First-principles data

With r²SCAN, we obtain for the barium strontium calcium oxide BaSr₃CaO₅ [Cm, monoclinic] (remark: doubtful: the cell and its end members may not have kept one structure) a ΔH_mix relative to Sr₄CaO₅ (I4/m) and Ba₄CaO₅ (I4/m) of 19.36 meV/atom. Calculations on the barium strontium calcium oxide Ba₂Sr₂CaO₅ [Cm, monoclinic] with vdW-DF3-opt2 (remark: doubtful: the cell and its end members may not have kept one structure) yield a ΔH_mix relative to Sr₄CaO₅ (I4/m) and Ba₄CaO₅ (I4/m) of 24.75 meV/atom.